Computed values

ZrPtSSe₃ [Pm], free-standing 2D crystal, 3 layers; rVV10 (remark: doubtful: the gap is so narrow that the bands may be inverted); CBM effective mass: 0.63 mₑ
FePt₂Zn(110) slab [P4/mmm], 7.8 Å film; HSE06; magnetic moment: 0.93 Bohr magnetons per atom
V₅Mo₇(100) slab [C2/m], 19.4 Å film; AM05; workfunction: 4.18 eV
tetragonal MnV₂O₄ [I4₁/amd], substitutional Co impurity at the vanadium site (Co_{V}), 1 in 8; r2SCAN (remark: not the ground state); a-axis length: 6.034 Å; cell length c: 8.423 Å; average distance from the dopant site to its 6 nearest neighbors: 2.100 Å; per-atom volume change ΔV/V0: 0.252 %